Simulation summary

formula, space group, case, functional, result
MgAgAs-type ErPtSb, -, -, r²SCAN shifted to the HSE06 gap, coefficient of direct absorption for 589 nm light 25 per μm; η_max of an ideal 0.5 μm thick solar cell (direct transitions only) 21.0 %
tetragonal Zr3Mn2Au, P4/mmm, -, r2SCAN meta-GGA, net magnetization 0.8 μ_B/atom
monoclinic YTa(PO4)2(SO4), Cc, -, r2SCAN meta-GGA, mh* (2° from c) 2.0 m0; hole effective mass at 2° from the a* axis 21 m0; mh* along b 22 m0
cubic VFeRuSi, F-43m, 99Ru Mössbauer resonance, r2SCAN meta-GGA, Ru isomer shift δ (vs. Ru metal) -0.13 mm/s; Ru quadrupole interaction eQV_zz -0.02 mm/s; EFG Vzz (Ru) -0.25 ×10²¹ V/m²; ηQ(Ru) 0.00
orthorhombic ZrGeTe3Se, Cmc21, -, r²SCAN+rVV10, Zr 4d orbital occupancy per atom 3.0; VBM-referenced center of mass of the occupied Zr 4d partial DOS -2.56 eV; Ge 4s orbital occupancy per atom 1.6; VBM-referenced center of mass of the occupied Ge 4s partial DOS -8.05 eV; Ge 4p orbital occupancy per atom 2.3; Te 5s orbital occupancy per atom 1.8
orthorhombic Sr2RhPdIn4, Amm2, -, r2SCAN meta-GGA, bulk modulus B0 54 GPa
C6H18Si2Te, C2/c, -, r²SCAN+rVV10 shifted to the HSE06 gap, RI at 589 nm (28° from the c axis) 1.67; refractive index n along [010] at λ = 589 nm 1.74; refractive index at 589 nm for light polarized at 14° to a 1.79
hexagonal NaAsO3NH3, P63, -, r2SCAN meta-GGA, V/N 10 Å^3/atom